formula; system; functional; remark; initial-state average ICOHP of the back bonds to Mo left unbroken, for surface Mo that gains 2 added Cl neighbors [eV]; mean ICOHP per intact Mo–Mo back bond in the modified surface, surface Mo carrying 2 added Cl [eV]
initially bare Mo(110), after adsorbing 14.3 Cl per nm²; 0.84 nm² cell; r²SCAN+rVV10; "a rebuilt layer, which a real surface needn't reach; from a provisional projection"; -2.27; -2.06